r2SCAN+rVV10 run on CuSeCl (Cmce) finished: formation energy relative to the convex hull = 75 meV atom⁻¹, cohesive energy E_c = 3.12 eV/atom, mass density = 4.28 g cm⁻³
r2SCAN+rVV10 run on Ag4CaCl6 (Cm) finished: shortest Ag–Cl distance = 2.55 Å, shortest Ca–Cl distance = 2.75 Å
DFT-r2SCAN run on TaMgSr2O6 (Fm-3m) finished: average Bader volume per Sr atom = 16.4 Å3, average Bader volume per Mg atom = 4.3 Å3, average Bader volume per Ta atom = 8.6 Å3, average Bader volume per O atom = 13.8 Å3
DFT-r2SCAN run on ZnPt5Ni2 (Pbam) finished: ΔE_f = -0.23 eV/atom